Within DFT-PBEsol, the (110) facet of lead tin telluride (PbSn4Te5) in I4/mmm, no. 139 (6.4 Å film) is found to have a calculated lowest direct bandgap of 0.653 eV.